DFT results

crystal	symmetry	functional	ΔE(VB1–VB2) [eV]
LiVCoAl	F-43m	DFT-r2SCAN	1.32
orthorhombic RbSm2Ag3Se5	No. 63	r2SCAN+rVV10	0.06
Li2HgI4	I-42m	r2SCAN+rVV10	0.00
trigonal CsTlRuBr6	No. 149	r2SCAN+rVV10	0.01
monoclinic C14H16B2F4N4	No. 14	r2SCAN+rVV10	0.00
FrCuZrS3	Cmcm	DFT-r2SCAN	0.27
orthorhombic BaPr2Ti3O10	No. 63	DFT-r2SCAN	0.02
trigonal Na2RhO2F	No. 164	DFT-r2SCAN	0.00